DFT results

r2SCAN meta-GGA gives ZrGe2Si3N8 (space group Pm) an average of the 4 shortest interatomic distances from the Zr site of 2.017 angstrom.
DFT-LDA gives CuHg2AlSe4 (space group Cm) (remark: doubtful: it includes the strain energy of another functional's geometry) a formation energy from the elements of -0.33 eV atom⁻¹.